Simulation summary

Crystal; Space group; Functional; Remark; Result
Sr3Rh4Ge4; I-43m; DFT (r2SCAN); -; K0 102 GPa
Al2Fe5V; I4/mmm, no. 139; DFT (r2SCAN); -; "Vzz(V) 1.02 ×10²¹ V/m²; η of the EFG at V 0.00; absolute value of the nuclear quadrupole coupling constant of vanadium 1.29 MHz; max. NQR freq. (V) 0.276 MHz; Vzz(Al) -1.27 ×10²¹ V/m²; η of the EFG at Al 0.00"
SnCuCe; P6_3mc, no. 186; DFT (r2SCAN); -; "first-neighbor distance r(Cu–Sn) 2.70 Å; first-neighbor distance r(Ce–Cu) 3.08 Å"
ordered Ba0.5Ca0.5Cu; Amm2, no. 38; DFT (r2SCAN); -; "plasma frequency ωp 3.49 eV; root mean square (RMS) electron velocity on the Fermi surface 4.39 ×10⁵ m/s; ρ0 × λ 19.6 ×10⁻¹⁶ Ω m²; minimum unscreened plasma frequency 2.67 eV; maximum plasma frequency 4.14 eV; resistivity × MFP along the best axis 15.5 ×10⁻¹⁶ Ω m²"
La4C5; Pbam, no. 55; hybrid DFT (HSE06); -; calculated VBM–CBM gap 0.0 eV
Cd2PtBa; Cmcm, no. 63; DFT (r2SCAN); -; "unscreened intraband plasma energy 3.92 eV; smallest principal Drude plasma energy ħω_p 2.98 eV; position of the lowest plasmon resonance 8.44 eV; plasmonic figure of merit −ε′/ε″ at 633 nm 0.17; total solar absorptance of an opaque surface 43 %; light transmittance τv of a 10 nm layer 32 %"
NbNi3P2; Pm; DFT (r2SCAN); -; "plasma frequency ωp 1.99 eV; root mean square (RMS) electron velocity on the Fermi surface 2.34 ×10⁵ m/s; ρ0 × λ 30.5 ×10⁻¹⁶ Ω m²; minimum unscreened plasma frequency 1.75 eV; maximum plasma frequency 2.12 eV; resistivity × MFP along the best axis 26.9 ×10⁻¹⁶ Ω m²"
Ni3Ir2Ga3; Cmmm; DFT (r2SCAN); metallic, and in good metals electrons carry most of the heat; "Pugh ratio (K/G) 2.37; longitudinal speed of sound 5.17 km s⁻¹; transverse wave speed cT 2.69 km s⁻¹; average sound velocity 3.01 km s⁻¹; θ_Debye 384 K; minimum lattice thermal conductivity 1.1 W/m-K"
Pt5P2; C2/c, no. 15; DFT (r2SCAN); -; "mean net atomic charge of Pt from Bader analysis -0.16 e; mean net atomic charge of P from Bader analysis 0.40 e"
NpLuO4; P4/mmm, no. 123; r2SCAN+U; -; "calculated minimum direct band gap 1.10 eV; calculated Eg^SOC 0.72 eV"
SrCuIn4; Cmcm; DFT (r2SCAN); -; ρλ along the worst axis 20.2 ×10⁻¹⁶ Ω m²
Sn2CrF11; Iba2, no. 45; hybrid DFT (HSE06); -; max. abs. magnetic moment per Cr atom (within atomic spheres) 2.43 μ_B